Computed values

Calculations on a neutral Sb atom on Si's site in clean Si(001)-2×1 with −3.0% in-plane biaxial strain (2.22 nm² simulation cell) with r2SCAN+rVV10 yield a mean length of the Sb atom's bonds to the host (in the top atomic layer) of 2.61 Å, a mean length of the Sb atom's bonds to the host (in the second atomic layer) of 2.58 Å, a mean length of the Sb atom's bonds to the host (in the third atomic layer (between the dimer rows)) of 2.56 Å, a mean length of the Sb atom's bonds to the host (in the third atomic layer (under a dimer row)) of 2.66 Å, a mean length of the Sb atom's bonds to the host (in the fourth atomic layer (between the dimer rows)) of 2.56 Å and a mean length of the Sb atom's bonds to the host (in the fourth atomic layer (under a dimer row)) of 2.53 Å.